crystal  symmetry  case  method  remark  ionisation energy [eV]
rhombohedral Ca2AuO2Br  R-3m, No. 166  (11-20) slab, 9.4 Å slab  MGGAC  -  4.52
monoclinic ZrSi2O6  C2/c, No. 15  (0 0 1) slab, 10.2 Å slab  hybrid DFT (HSE06)  -  7.72
monoclinic Mo2S2SeTe  Pm, No. 6  two-dimensional crystal, 3-layer stack  TASK  doubtful  3.61
ThIrBi  F-43m  (110) surface, 4.8 Å film  HISS  -  3.71